DFT results

monoclinic InTaO4(110) on a cubic ZrO2(110) substrate by r2SCAN+rVV10 with HSE06 band edges => ΔEv (InTaO4 relative to ZrO2) -0.57 eV, ΔEc (InTaO4 relative to ZrO2) -0.21 eV